| Crystal | System | Theory | Remark | Result |
|---|---|---|---|---|
| the aqueous cleavage of the Si-O bond of SiH2(OSiH3)-OSiH3 (a cluster model of hydrogen silsesquioxane) by HF2⁻ | 3 further explicit waters, etchant at 1 mol/L, associative path | LC-ωPBE-D3(BJ)/SMD//B3LYP-D4 | this method missed its lab check; the change with temperature is unreliable | log10 of the per-bond transition state theory rate in s⁻¹ at 80 °C in 1 M etchant 4.1 |
| amorphous oxide of In and Zn in the atomic ratio 5:1 | O atom (neighbours In at 2.02 Å (which has 5 O), In at 2.09 Å (5 O), In at 2.10 Å (3 O); 2.88 Å from the defect) at an O vacancy (charge 0; the missing O was bonded to 1 In and 2 Zn; nearest metals In at 1.7 Å, Zn at 1.7 Å, Zn at 2.6 Å, In at 3.5 Å and In at 3.6 Å) | HSE06 on r2SCAN geometries | such values missed their lab check; a learned potential made the glass | nuclear quadrupole coupling constant C_Q of ¹⁷O 5.80 MHz; electric-field-gradient (EFG) asymmetry η 0.38 |
| Cl-precovered (10.3 atoms/nm²), Si-terminated C54-TiSi<sub>2</sub>(111) with adsorbed SiH<sub>4</sub> | periodic surface cell of 1.36 square nanometres | RPBE//rev-vdW-DF2 | the same calculation in rev-vdW-DF2 missed its lab check on clean surfaces; the surface itself rearranges; the layer rearranges into a lower form than its reference; the layer has a lower arrangement that the search missed; may include a further rebuilding of the surface | binding energy to the surface (negative if bound) 0.10 eV |
| methylated amorphous SiO2 (a model of SiOCH), with 2.8 Si-CH3 and 1.4 OH per nm² | thiophene adsorbed, 1.45 nm² cell | r2SCAN+rVV10 | one patch of a glass that a learned potential made; the slab may have a lower form | d(C_ads–H_surf), shortest 2.64 Å; sum of the Bader net atomic charges over the adsorbed molecule 0.03 e |
| bare a-InGaZnO<sub>4</sub> | surface In atom (bonded to 3 O, and to C of the adsorbate; 0.6 Å below the adsorbate-free surface's top heavy atom) beside reacted AlMe3 (split into C2H6Al (on O and Zn) and CH3 (on In)), coverage = 0.86/nm2 | HSE06 ΔSCF on r2SCAN+rVV10 geometries | its lab check passed, but had no case like this; one small patch, and a learned potential made the glass; other products may be lower | In 3d5/2 BE shift from the substrate signal -0.37 eV |
| clean Mo(100) surface after uptake of 7.6 N atoms/nm² | in-plane supercell area: 0.79 nm2 | r2SCAN+rVV10 | r2SCAN+rVV10's magnetism here may be an artefact | back bonds broken per computational cell 0.0 |
| Cr adatom on a freestanding 2H-WS<sub>2</sub> monolayer | - | r2SCAN+rVV10 | - | thermodynamically stable charge state with the Fermi level at mid-gap 1 e |
| the third transition state in the aqueous cleavage of the Si-O bond of SiF3-OSi(OH)3 (a cluster model of SiO2) by H2SO4 | 3 further explicit waters, etchant at 1 mol/L, its parts already together, associative path; at this point: H transfer | B3LYP-D4/C-PCM | - | Si–O distance to the leaving group 1.877 Å; magnitude of the imaginary wavenumber 259 cm⁻¹ |
| amorphous Si<sub>3</sub>N<sub>4</sub> with surface densities of 4.3 NH<sub>2</sub> and 4.3 NH per nm² | (2,4-dimethylpentadienyl)(ethylcyclopentadienyl)ruthenium adsorbed on a full inhibitor layer of butanal (bound by butanal → C4H8O*; 0.9 per nm²), 1.16 nm² periodic slab model | rev-vdW-DF2//r2SCAN+rVV10 | not checked against measurements; crowded by its periodic images; one patch of a glass that a learned potential made; the slab has a lower form | energy change on adsorption of the intact molecule (negative if bound) -0.93 eV |
| (100) surface of Si<sub>0.5</sub>Ge<sub>0.5</sub> whose dimers each carry OH on silicon and H on germanium, on alternate sides of the row | etch step (*Ge)2(*GeH)Si(OH) + HF(g) + HF(g) → (*Ge)2(*GeH)SiF + HF(g) + H2O(g) (HF replacing OH, with a second HF as the proton's relay), site: Si, initial bonds: O 1.66 Å, Ge 2.39 Å, Ge 2.39 Å, Ge 2.46 Å, bond broken: 1.66 Å, cell area: 1.22 nm² | HSE06-D3(BJ)//r2SCAN+rVV10 | its k-points omit Γ, so the gap may be too wide; one random arrangement of the alloy | E<sub>LUMO</sub> − E<sub>vac</sub> of the slab (after the step, any gaseous product desorbed) -3.31 eV |
| non-crystalline In–Ga–Zn oxide with [In]:[Ga]:[Zn] = 1:3:2 | Ga atom (bonded to 4 O; 3.72 Å from the defect) at an O vacancy holding two H (charge 0; as two H on metals; the missing O was bonded to 2 In, 1 Ga and 1 Zn; nearest metals In at 1.6 Å, Ga at 1.8 Å, Zn at 2.7 Å, In at 3.3 Å and Ga at 3.8 Å) | HSE06 on r2SCAN geometries | such values missed their lab check; a learned potential made the glass; the structure isn't a minimum in HSE06; includes a lasting rearrangement of the glass | ⁷¹Ga NMR quadrupolar coupling parameter C_Q -19.7 MHz |
| 2H-WSe2 (P63/mmc) with Nb on 3.12% of the W sites (5.0×10²⁰ cm⁻³) | bulk layered crystal, periodic array of neutral dopants, at the undoped r2SCAN+rVV10 lattice, no spin-orbit coupling | TASK on r2SCAN+rVV10 geometries | not checked against measurements | energy of the conduction valley at 0.25 of the way from K to H relative to the band edge (undoped host) 0.096 eV; change on doping in the energy of the conduction valley at 0.25 of the way from K to H relative to the band edge 0.018 eV; depth of the valence valley at K below the valence band edge (undoped host) 0.222 eV; change on doping in the depth of the valence valley at K below the valence band edge -0.036 eV |